ZrCoNi4 in F-43m, at 2.5 GPa by PET-OMat-S (machine-learned potential) (remark: without LO-TO splitting) → highest zone-center phonon frequency 403 cm-1